Calculated properties

cubic Ir(111)/orthorhombic Fe3C(110) junction, coincidence cell 2
functional: r2SCAN+rVV10
work of interfacial separation: 4.90 J m-2
shortest distance across the interface: 2.08 Å
work function difference (Ir minus Fe3C): 1.09 eV

HoPtBe in Pnma
functional: r2SCAN
enthalpy of formation: -0.95 eV atom⁻¹

cubic CuBr(110) deposited on rhombohedral RhF3(10-14)
functional: r2SCAN+rVV10 with HSE06 band edges
valence band offset of CuBr with respect to RhF3: 0.894 eV
conduction band offset of CuBr with respect to RhF3: -0.121 eV

cubic Al(100)/tetragonal AgLaOS(102) junction
functional: r2SCAN+rVV10
shortest distance across the interface: 1.79 Å
interface dipole potential step ΔV: 0.883 eV

P42/mnm MgF2(100) on P63/mmc GaS(0001)
functional: r2SCAN+rVV10
work of interfacial separation: 0.215 J m-2
shortest distance across the interface: 3.08 Å
interface dipole potential step ΔV: 0.111 eV

cubic GaAs(100) deposited on orthorhombic BaTiO3(100), coincidence cell 2
functional: r2SCAN+rVV10 with HSE06 band edges
valence band offset of GaAs with respect to BaTiO3: 2.79 eV
conduction band offset of GaAs with respect to BaTiO3: 0.584 eV

bilayer with PtS2 on top of WSSe
functional: r2SCAN+rVV10 with HSE06 band edges
conduction band offset of PtS2 with respect to WSSe: -0.877 eV

P4/nmm SrHBr(001) on P42/nmc ZrO2(001)
functional: r2SCAN+rVV10 with HSE06 band edges
valence band offset of SrHBr with respect to ZrO2: 1.87 eV
conduction band offset of SrHBr with respect to ZrO2: 0.956 eV

ScZrTiOs2Ir in P4mm, partner: MgO(001)
functional: r2SCAN+rVV10
r2SCAN+rVV10 work of adhesion to MgO(001): 1.36 J m-2

NaSbO3/PbTi0.75Hf0.25O3 heterojunction, pseudomorphic on CaZr0.5Ge0.5O3(001)
functional: a dielectric-dependent hybrid with spin–orbit coupling
remark: this method failed a lab check: barrier for electrons
conduction band offset of PbTi0.75Hf0.25O3 with respect to NaSbO3: 0.975 eV

tetragonal PbBrF(001) deposited on cubic BeTe(110)
functional: r2SCAN+rVV10 with HSE06 band edges
valence band offset of PbBrF with respect to BeTe: -2.17 eV
conduction band offset of PbBrF with respect to BeTe: -1.29 eV

cubic NaCl(100) deposited on cubic LiH(100), coincidence cell 2
functional: r2SCAN+rVV10 with HSE06 band edges
valence band offset of NaCl with respect to LiH: -2.25 eV
conduction band offset of NaCl with respect to LiH: 0.476 eV

tetragonal PdS(101) deposited on cubic CdTe(110)
functional: r2SCAN+rVV10 with HSE06 band edges
valence band offset of PdS with respect to CdTe: -0.468 eV
conduction band offset of PdS with respect to CdTe: -0.878 eV

In0.125Ga0.875As0.25Sb0.75/Al0.75In0.25Sb heterojunction, pseudomorphic on InAs(001)
functional: HSE06 with spin–orbit coupling
conduction band offset of Al0.75In0.25Sb with respect to In0.125Ga0.875As0.25Sb0.75: 0.740 eV
valence band offset of In0.125Ga0.875As0.25Sb0.75 with respect to Al0.75In0.25Sb: 0.142 eV
calculated Eg(In0.125Ga0.875As0.25Sb0.75): 0.344 eV
calculated Eg(In0.25Al0.75Sb): 1.23 eV

YRu4Si2 in P42/mnm
functional: r2SCAN
enthalpy of formation: -0.64 eV atom⁻¹

cubic ZnTe(110)/cubic CuI(110) junction
functional: r2SCAN+rVV10
work of interfacial separation: 0.702 J m-2
shortest distance across the interface: 2.51 Å
interface dipole potential step ΔV: 0.0123 eV

bilayer of Zr5P2Se4
functional: r2SCAN+rVV10
normal stiffness: 55.2 GPa/nm
shear stiffness Ks: 16.7 GPa/nm
vdW gap between facing atomic planes: 3.01 Å

cubic KF(100)/tetragonal BaO2(001) junction, coincidence cell 2
functional: r2SCAN+rVV10
work of interfacial separation: 0.292 J m-2
shortest distance across the interface: 2.65 Å
interface dipole potential step ΔV: -0.795 eV

cubic SrS(100) deposited on cubic InP(100)
functional: r2SCAN+rVV10 with HSE06 band edges
valence band offset of SrS with respect to InP: -1.23 eV
conduction band offset of SrS with respect to InP: 0.803 eV

tetragonal LaOBr(001) deposited on tetragonal ThOTe(001)
functional: r2SCAN+rVV10 with HSE06 band edges
valence band offset of LaOBr with respect to ThOTe: -2.23 eV
conduction band offset of LaOBr with respect to ThOTe: 2.26 eV

Fm-3m MgO(100) on Fddd RuGa2(111)
functional: r2SCAN+rVV10 with HSE06 band edges
valence band offset of MgO with respect to RuGa2: -3.68 eV
conduction band offset of MgO with respect to RuGa2: 2.43 eV

cubic YZn(110) on cubic GeTe(110)
functional: r2SCAN+rVV10 with HSE06 band edges
remark: this method failed a lab check: a barrier's change between two metals on one substrate
n-type barrier height: 0.644 eV
p-type barrier height: -0.363 eV

hexagonal Tm(10-11)/cubic CaO(100) junction
functional: r2SCAN+rVV10
remark: this method failed a lab check: work of separation
work of interfacial separation: 1.15 J m-2

fluorite-type ThO2(110)–Ir(001) interface
functional: r2SCAN+rVV10
interface distance d_int: 2.26 Å